DFT results

Compound, Functional, Remark, Result
a-Ga0.18Se0.33S0.49, r2SCAN+rVV10, a learned potential made the glass; this method failed its lab check; its conductivities tend to be low, 600 K thermal conductivity by the Allen-Feldman (AF) method 0.163 W/m-K
a-As0.22Sb0.38Te0.4, r2SCAN+rVV10, a learned potential made the glass; this method failed its lab check; its conductivities tend to be low, 100 K thermal conductivity by the Allen-Feldman (AF) method 0.149 W/m-K; 150 K thermal conductivity by the Allen-Feldman (AF) method 0.155 W/m-K; 200 K thermal conductivity by the Allen-Feldman (AF) method 0.157 W/m-K; 250 K thermal conductivity by the Allen-Feldman (AF) method 0.158 W/m-K; 400 K thermal conductivity by the Allen-Feldman (AF) method 0.159 W/m-K; 500 K thermal conductivity by the Allen-Feldman (AF) method 0.159 W/m-K
"a-Si–N–H (43 at.% Si, 21 at.% N and 36 at.% H, 2.066 g/cc)", r2SCAN+rVV10, a learned potential made the glass; this method failed its lab check; its conductivities tend to be low, 100 K thermal conductivity by the Allen-Feldman (AF) method 0.309 W/m-K; 150 K thermal conductivity by the Allen-Feldman (AF) method 0.418 W/m-K; 200 K thermal conductivity by the Allen-Feldman (AF) method 0.492 W/m-K; 250 K thermal conductivity by the Allen-Feldman (AF) method 0.545 W/m-K; 400 K thermal conductivity by the Allen-Feldman (AF) method 0.636 W/m-K; 500 K thermal conductivity by the Allen-Feldman (AF) method 0.667 W/m-K
a-Al0.73Zr0.27O1.635, r2SCAN+rVV10, a learned potential made the glass; this method failed its lab check; its conductivities tend to be low, 600 K thermal conductivity by the Allen-Feldman (AF) method 1.54 W/m-K
a-Zn0.8Al0.2O1.1, r2SCAN+rVV10, a learned potential made the glass; this method failed its lab check; its conductivities tend to be low, 100 K thermal conductivity by the Allen-Feldman (AF) method 0.439 W/m-K; 150 K thermal conductivity by the Allen-Feldman (AF) method 0.562 W/m-K; 200 K thermal conductivity by the Allen-Feldman (AF) method 0.645 W/m-K; 250 K thermal conductivity by the Allen-Feldman (AF) method 0.702 W/m-K; 400 K thermal conductivity by the Allen-Feldman (AF) method 0.789 W/m-K; 500 K thermal conductivity by the Allen-Feldman (AF) method 0.815 W/m-K
amorphous Si52Al30B10Ba8 oxide, r2SCAN+rVV10, a learned potential made the glass; this method failed its lab check; its conductivities tend to be low, 100 K thermal conductivity by the Allen-Feldman (AF) method 0.409 W/m-K; 150 K thermal conductivity by the Allen-Feldman (AF) method 0.573 W/m-K; 200 K thermal conductivity by the Allen-Feldman (AF) method 0.690 W/m-K; 250 K thermal conductivity by the Allen-Feldman (AF) method 0.775 W/m-K; 400 K thermal conductivity by the Allen-Feldman (AF) method 0.923 W/m-K; 500 K thermal conductivity by the Allen-Feldman (AF) method 0.976 W/m-K
amorphous In47Hf27Sn19W7 oxide, r2SCAN+rVV10, a learned potential made the glass; this method failed its lab check; its conductivities tend to be low, 100 K thermal conductivity by the Allen-Feldman (AF) method 0.412 W/m-K; 150 K thermal conductivity by the Allen-Feldman (AF) method 0.547 W/m-K; 200 K thermal conductivity by the Allen-Feldman (AF) method 0.644 W/m-K; 250 K thermal conductivity by the Allen-Feldman (AF) method 0.713 W/m-K; 400 K thermal conductivity by the Allen-Feldman (AF) method 0.822 W/m-K; 500 K thermal conductivity by the Allen-Feldman (AF) method 0.855 W/m-K
a-Ta0.78Hf0.17Si0.05O2.39, r2SCAN+rVV10, a learned potential made the glass; this method failed its lab check; its conductivities tend to be low, 600 K thermal conductivity by the Allen-Feldman (AF) method 0.828 W/m-K